Calculated properties

CuS in C2/m, no. 12 by DFT-LDA (remark: doubtful: it relaxed to a cell whose proportions differ from the given one's by over 8%) -> theoretical bandgap 0.00 eV